First-principles data

* a-SiO$_{2}$ with 4.1 OH/nm², reaction O-H* + O-Co(iPr-amd)* → (O)2Co* + HiPr-amd (later ligand exchange; following O-H* + Co(iPr-amd)2 → O-Co(iPr-amd)* + HiPr-amd; the grafted Co is bonded to one O of the surface; iPr-amd = N,N'-diisopropylacetamidinato), cell cross-section 1.45 nm² parallel to the surface: HSE06-D3(BJ)//r2SCAN+rVV10 (remark: not checked against measurements; may be largely strain; one patch of a glass that a learned potential made; the reference surface isn't in its lowest form) desorption energy of the gaseous product 2.41 eV